Computed values

BEEF-vdW gives Mg2CrTaN4 [P2/m] (remark: doubtful: it includes the strain energy of another functional's geometry) a formation energy from the elements of -0.92 eV atom⁻¹. OFR2 predicts that UMn2 [Cmcm] has an average DOS within approximately ±0.4 eV of the Fermi level of 1.577 states/eV per atom. LAK predicts that Sc2In2Sb3F3 [C2] (remark: doubtful: it includes the strain energy of another functional's geometry) has a formation energy from the elements of -1.75 eV atom⁻¹. DFT (PBEsol) predicts that Bi2InS4I [C2/m] (+1.5% (001) biaxial strain) has an energy difference ΔE with respect to the unstrained lattice of 2.779 meV atom⁻¹ and a half-trace of the in-plane stress tensor (compression negative) of 1.137 GPa. DFT-LDA predicts that UPtSn [P-62m] (uniaxially strained by +1.5% along [1-100]) has a net magnetization of 0.88 Bohr magnetons per atom. hybrid DFT (HSE06) gives Hf4MnFe3 [P4/mmm] a formation energy from the elements of 0.19 eV atom⁻¹. DFT (PBEsol) predicts that Zr3GeP [Cm] (Cm site ordering, fraction of unlike pairs = 50%) has a cell volume per atom of 19.5 Å3/atom. DFT (r2SCAN) predicts that ScAgV2O7 [C2] has a cell volume per atom of 13.7 Å3/atom. BEEF-vdW gives Ti5ZnPb2 [I4/mmm] (same cell size and shape as Ti5ZnGa2) an average DOS within approximately ±0.2 eV of the Fermi level of 0.956 states/eV per atom. rVV10 gives C15H10O2 [P-1] (under an applied pressure of 4.5 GPa) a mh* (harmonic average over directions) of 1.333 m₀. DFT (r2SCAN) gives Ga5AlN2Sb4 [P3m1] a cell volume per atom of 23.0 Å3/atom. DFT-LDA predicts that Ca2ScBiO6 [Fm-3m] (remark: doubtful: it includes the strain energy of another functional's geometry) has a formation energy from the elements of -2.62 eV atom⁻¹. hybrid DFT (HSE06) predicts that CdMg4SeTe4 [Imm2] has a cell volume per atom of 32.6 Å3/atom. PET-OMat-S (machine-learned potential) predicts that Y2CuZn4Ga3 [P-4m2] has a compression modulus of 79 GPa. HSEsol predicts that Ag4Ge [P4/nbm] has a cell volume per atom of 17.7 Å3/atom. hybrid DFT (HSE06) gives Au5Zn [P-62m] (remark: doubtful: it includes the strain energy of another functional's geometry) a formation energy from the elements of -0.09 eV atom⁻¹. DFT (PBEsol) predicts that NbIrGa5 [P4/mmm] (under an applied pressure of 5 GPa) has a cell volume per atom of 15.7 Å3/atom. SCAN+rVV10 predicts that Ga3BP4 [Amm2] has a cell volume per atom of 17.8 Å3/atom. r²SCAN+rVV10 predicts that Nb2SSeTe2 [P3m1] has a cell volume per atom of 24.3 Å3/atom. HSE06+D3 predicts that face-centered cubic argon has an isotropic Poisson ratio (VRH) of 0.290. Experimentally, it has a Poisson's ratio of 0.25 (solid, 0 K, sonic). r²SCAN+rVV10 gives TiMoReSe6 [Cm] (-1.2% (010) biaxial strain) an a of 15.97 angstrom, a lattice parameter b of 3.351 angstrom, a lattice parameter c of 7.409 angstrom, a ρ of 7.256 g/cm^3, an average nearest-neighbour interatomic distance of 2.515 angstrom and a minimum first-shell coordination distance d_min of Re of 2.506 angstrom. LAK predicts that H4Hg2N2BrCl [Pmm2] (+2.4% (001) biaxial strain) has a CBM effective mass of 0.48 m₀. mBJ gives Sn4Si3Ge [P3m1] (+0.75% (0001) biaxial strain) a calculated smallest direct gap of 0.495 eV. PBEsol+DMFT predicts that Fe5Co2Pd [I-4m2] (+1% (001) biaxial strain) has a calculated energy band gap of 0.00 eV.